Calculated properties

At the ωB97M-V/SMD//B3LYP-D4 level, the second transition state in the aqueous cleavage of the Al-Sb bond of AlCl2(H2O)-SbH2 (a cluster model of AlSb) by water (3 further explicit waters, in pure water, hydrolysis; at this point: H transfer) shows an intrinsic atomic orbital charge on the central Al of 1.21 e and an intrinsic atomic orbital charge on the leaving Sb of -0.14 e.
According to r2SCAN ΔSCF on r2SCAN+rVV10 geometries, a C atom (in C2H6N; bonded to 3 H and N; one of 2 alike) of reacted SiH(NMe2)3 (split into C4H13N2Si (on Hf and O) and C2H6N (on Hf)) on bare monoclinic HfO2(001) (coverage 0.95 per nm²) (remark: its lab check passed, but had no case like this; the surface is metastable, as it has a lower form; other products may be lower) has a core-level C 1s binding energy (from the vacuum level of the adsorbate-free surface, calibrated to one measured line) of 290.63 eV.
At the r²SCAN level, an O atom (bonded to 2 In and 2 Zn; 2.21 Å from the defect) at an O vacancy (charge +2; the missing O was bonded to 2 In and 2 Zn; nearest metals Zn at 2.1 Å, In at 2.2 Å, In at 2.3 Å, Zn at 2.4 Å and Zn at 3.2 Å) in amorphous phase of In-Ga-Zn-O with 5:1:6 cation stoichiometry (remark: not checked against measurements; a learned potential made the glass; without the cell's charged background, about 0.2 eV higher per unit of positive charge; with the core hole its sign may differ) shows an initial-state O 1s binding-energy shift (relative to its element's mean in the defect-free film) of 0.49 eV and an initial-state O 1s binding-energy shift (relative to the same atom without the defect) of 0.77 eV.
At the r²SCAN level, hydrogen in an interstitial position (H_{i}) in theta-aluminum oxide (charge -1, Cs symmetry, local vibrational mode: the 3rd highest of 3, a bend or wag of H across its bonds to Al and Al) shows a harmonic wavenumber of 1246 cm-1.
According to r2SCAN+rVV10//rev-vdW-DF2, the surface reaction hfac(ads) + NH3(ads) → Hhfac(ads) + NH2(ads) on Rh(100) (Hhfac: hexafluoroacetylacetone (enol), hfac: hexafluoroacetylacetonate) (remark: the same calculation in rev-vdW-DF2 missed its lab check; a lower minimum lies just before the saddle) has an activation barrier from the separately adsorbed reactants of 0.71 eV.
At the DD-PBE0 on HSE06 geometries level, a complex of copper in an interstitial position and hafnium at the silicon position (Cu_{i}–Hf_{Si}) in alpha-quartz silica (P3_221, trigonal) (charge 0, spin 1/2, about C1 symmetry, nucleus: Cu with 2 O at 2.14 to 2.17 Å and 1 Hf at 2.61 Å, part of the defect and with the most spin) (remark: transition-metal guests' couplings missed their lab check; this charge is never the stable one; the orbital term is left out, and may be large) shows an axial ⁶³Cu hyperfine coupling b (A∥ = a + 2b) of 31.3 MHz.
According to RPBE//rev-vdW-DF2, the reaction Cu(hfac)(cod)* → Cu(hfac)* + cod* on Al-terminated θ-CuAl2(001) precovered with 21.9 Cu per nm² (1.83 nm² cell, cod: 1,5-cyclooctadiene, hfac: hexafluoroacetylacetonate) (remark: the barrier may be far too high, as the path may not begin at the reactant's lowest pose; counts from the reactant's rearranged layer; the top may be too high, as its layer is in a higher form than the reactant's; the layer is metastable; only an estimate, as no saddle converged; it binds differently on the clean surface) has an energy of the transition state less that on the clean surface, both relative to the gas of 0.85 eV.
At the rev-vdW-DF2 level, SiH3 adsorbed on Si-terminated NbSi2(10-12) precovered with 7.8 CH3O per nm² (1.53 nm² cell) (remark: this method missed its lab check on clean surfaces; the surface itself rearranges; the layer rearranges into a higher form than its reference, and a lower one may exist) shows a formation energy (against SiH4(g) and H2(g)) of 0.06 eV and a change in adsorption energy from the clean surface (positive if weaker) of 0.97 eV.
At the HSE06 level, an As DB (backed by 2 Ga + 1 In) near the Al2O3/In0.5Ga0.5As(110) interface (1.1 Å into the In0.5Ga0.5As from interface 2, the lower (110) face of In0.5Ga0.5As against Al2O3, total charge -1, reaction: As-H + H in a bond of the channel → bare As + H2) (remark: one path at one site in one model; the bonds that change differ from those named; not checked against measurements) shows an energy of the transition state relative to the neutral dangling bond alone, H2 in the gas and an electron at the conduction edge of In0.5Ga0.5As of 2.03 eV.
At the rev-vdW-DF2 level, H stripping from AlH3(N(CH3)3)* to AlH2(N(CH3)3)* + H* on Mo(110) precovered with 8.0 Cl per nm² (supercell area of 1.12 nm²) (remark: the barrier may be too high, as the path starts above the reactants' lowest state; the saddle has no imaginary mode on a rigid slab; the layer rearranges into a higher form than its reference, and a lower one may exist) shows a Al-H distance in the transition state (breaking bond) of 2.13 Å, a net Bader charge on the adsorbate in the transition state of 0.40 e and a zero-point correction to the forward barrier of -0.10 eV.
At the LAK on r2SCAN geometries level, an O atom (bonded to 3 Ga; 2.89 Å from the defect) at an O vacancy (charge +2; the missing O was bonded to 2 Ga and 1 Zn; nearest metals Zn at 2.4 Å, Ga at 2.5 Å, Ga at 2.8 Å, Ga at 2.9 Å and Zn at 3.3 Å) in a-Ga-Zn-O (cation ratio Ga:Zn = 2:1) (remark: such values missed their lab check; a learned potential made the glass) shows a quadrupole coupling C_Q of ¹⁷O of 4.37 MHz.
According to HSE06 on r2SCAN geometries, a Zn atom (bonded to 4 O at 1.90 to 2.17 Å) in amorphous phase of In-Ga-Zn-O with 1:2:1 cation stoichiometry (defect-free, melt-quenched sample 7) (remark: such values missed their lab check; a learned potential made the glass) has a quadrupole coupling C_Q of ⁶⁷Zn of 28.5 MHz.